Computed values

## Hf2ZrAu4Sn4 (I-42m)
r2SCAN meta-GGA results
bulk-to-shear modulus ratio: 2.45
compressional wave velocity: 3.90 km s⁻¹
S-wave velocity VS: 2.00 km s⁻¹
average speed of sound: 2.25 km s⁻¹
characteristic Debye temperature Θ: 231 K
minimum phonon thermal conductivity: 0.53 W/(m K)

## Mn2HfGe4O12 (P4/nbm)
r²SCAN+U results
spacing between the uppermost valence band and the next one of like spin: 0.00 eV